Computed values

formula & theory & result \\
\hline
film of SnF₃ (100) [Fm-3m] on SrTiO₃ (100) [Pm-3m] & r2SCAN+rVV10 & work of separation 0.999 J/m²; shortest distance across 1.98 Å; interface dipole 1.81 eV \\
BaB₂Se₆ (001) [Cmce] on CaS (100) [Fm-3m] & r2SCAN+rVV10 with HSE06 band edges & valence offset (film less substrate) -0.531 eV; conduction offset (film less substrate) -1.34 eV \\
β-Al₀.₂₅In₀.₂₅Ga₁.₅O₃–β-(AlₓGa₁₋ₓ)₂O₃ (x = 0.75) heterointerface (substrate: β-Al₀.₅Ga₁.₅O₃(001)) & a dielectric-dependent hybrid + SOC & electron barrier from the first layer into the second 1.29 eV; calculated first layer's gap 5.11 eV; calculated second layer's gap 6.75 eV \\
AgBr (100) [Fm-3m] on ZnSe (100) [F-43m] & r2SCAN+rVV10 with HSE06 band edges & valence offset (film less substrate) -0.787 eV; conduction offset (film less substrate) -1.18 eV \\